Simulation summary

Task: estimate the HSE06//r²SCAN+rVV10 result for chlorine-modified α-quartz SiO2(0001), obtained from the bare siloxane-terminated surface by replacing 4.9 O/nm² with 2 Cl apiece (1.44 nm² supercell) (remark: a rebuilt layer, which a real surface needn't reach).
Answer: VBM of the upper half of the slab vs. vacuum -9.02 eV and LUMO energy of the top half of the slab with respect to the vacuum level -1.43 eV